First-principles data

With hybrid DFT (HSE06), we obtain for Ti7Ge (Pm-3, No. 200) (remark: without LO-TO splitting) a top optical phonon of 321 cm-1.
Calculations on Cd3HgZn3S7 (R3m, No. 160) with PET-MAD-S 1.6 (machine-learned potential) (remark: without LO-TO splitting) yield a top optical phonon of 341 cm-1.